Computed values

r2SCAN predicts that Rb2CaCd2Te4 in C2/m, No. 12 (lattice fixed to that of Cs2CaCd2Te4) has a calculated band gap of 1.87 eV.
PBEsol gives SnCd2ZnO4 in Imma, No. 74 a calculated band gap of 0.00 eV.
HSE06 predicts that Si3GeSn2 in P3m1 (-2.25% biaxial strain in the (0001) plane, other dimensions held) has a calculated band gap of 0.71 eV.
r²SCAN+D3(BJ) gives gallium telluride in R3m, No. 160 (lattice fixed to that of GaSe) a calculated band gap of 0.28 eV. In the lab, unstrained GaTe (monoclinic, C2/m) shows a band gap of 1.8 eV (direct).
HSE06+D3(BJ) predicts that CdI2-type vanadium ditelluride (biaxially strained by -3% in the (0001) plane) has a calculated band gap of 0.00 eV.
HSE06 gives LaCuSe2 in Pmma, No. 51 a calculated band gap of 0.82 eV.
r2SCAN gives SrNiCu2 in R3m a calculated band gap of 0.00 eV.
HSE06 gives Sc4AuAg3 in P4/mmm a calculated band gap of 0.00 eV.
HSE06 predicts that HgBe3S2Se2 in Cmm2, No. 35 has a calculated band gap of 2.72 eV.
HSE06 gives CdSnO3 in P21/m (-1.5% uniaxial strain along [010]) a calculated band gap of 2.44 eV. When unstrained CdSnO3 (perovskite) is measured, the band gap is 3.0 eV.
r²SCAN+SOC predicts that WMoGe2Si2 in Amm2 has a calculated band gap of 0.00 eV.
r2SCAN gives orthorhombic perovskite magnesium titanate a calculated band gap of 2.87 eV. In experiments on MgTiO3 (R-3), the band gap is 3.7 eV (298 K).
HSE06 gives ordered Ta0.5Nb1.5Au in Amm2, No. 38 a calculated band gap of 0.00 eV.
r²SCAN+rVV10 gives CoNiAg4 in P4/mmm, No. 123 a calculated band gap of 0.00 eV.
HISS gives ZrPtSe3Te in P3m1, No. 156 (remark: doubtful) a calculated band gap of 0.25 eV.
HSE06 gives Pb7S3Se4 in R3m a calculated band gap of 0.78 eV.
PBEsol predicts that Cs2K2BeSb2 in R-3m, No. 166 has a calculated band gap of 0.91 eV.
PBEsol predicts that Li2SOH2 in Pmn2_1, No. 31 has a calculated band gap of 3.12 eV.
rSCAN gives ordered AlAs0.5Sb0.5 in I-42d, No. 122 a calculated band gap of 1.57 eV.
HSE06 gives La3CuSnSe7 in P6_3, No. 173 (biaxially strained by +1.2% in the (0001) plane) a calculated band gap of 2.30 eV.
HSE06 gives potassium silanide in P2_1/m, No. 11 (lattice fixed to that of RbSiH3) a calculated band gap of 3.04 eV.
HSE06 predicts that CaNiCu in Imma, No. 74 has a calculated band gap of 0.00 eV.
r2SCAN gives Y2TeSeF2 in C2/m, No. 12 (+1% (010) biaxial strain, out-of-plane dimension fixed) a calculated band gap of 1.21 eV.
HSE06 predicts that Cu2ZnSnSe3S in Cm, No. 8 (remark: doubtful) has a calculated band gap of 0.59 eV. Measurements on Cu2ZnSn(S0.25Se0.75)4 (alloy, kesterite, I-4) find an optical gap of 1.1 eV (film, solar cell absorber, S/(S+Se) ratio by EDS, external quantum efficiency).
B3PW91 gives BaBiO2Br in I4mm, No. 107 (lattice fixed to that of BaBiO2I) a calculated band gap of 3.19 eV.
PBEsol gives Na2CdCl4 in Cmmm, No. 65 (lattice fixed to that of Na2MgCl4) a calculated band gap of 3.95 eV.
HSE06 gives Y5Ge in C2/m, No. 12 a calculated band gap of 0.00 eV.
evGW0@PBEsol predicts that Sr2NBr in R3m has a calculated band gap of 2.80 eV.
HSE06 predicts that BaLuO6I in P312 (+1% biaxial strain in the (0001) plane) has a calculated band gap of 4.19 eV.
vdW-DF-C09 predicts that BaZn2AlGe in Imm2, No. 44 has a calculated band gap of 0.00 eV.
HSE06 predicts that cubic Hf3N4 in I-43d (+1.5% uniaxial strain along [110]) has a calculated band gap of 1.92 eV. Measurements on unstrained Hf3N4 (cubic Th3P4 type, I-43d) find a band gap of 1.8 eV (nearly direct; spectroscopy combined with theory, soft X-ray spectroscopy).
r²SCAN+rVV10 gives YMn2Si2 in Fmmm, No. 69 a calculated band gap of 0.00 eV.